Computed values

| Formula | Functional | Remark | Log10 of the forward rate constant in s⁻¹ (200 °C) | Log10 of the forward rate constant in s⁻¹ (300 °C) | Log10 of the forward rate constant in s⁻¹ (400 °C) | Log10 of the backward rate constant in s⁻¹ (300 °C, per site at unit coverages) |
|---|---|---|---|---|---|---|
| splitting of CHCCC* into co-products CHC* and C2* on the (0001) face of ruthenium | harmonic transition-state theory on rev-vdW-DF2 | this method missed its lab check on barriers | -0.1 | 2.2 | 3.7 | 0.4 |
| SiI_ads → I_ads + Si_ads on the (110) surface of molybdenum | harmonic transition-state theory on r2SCAN+rVV10//rev-vdW-DF2 | the same calculation in rev-vdW-DF2 missed its lab check on barriers; the saddle is mainly another motion than the bond's breaking | 10.6 | 10.9 | 11.1 | -1.0 |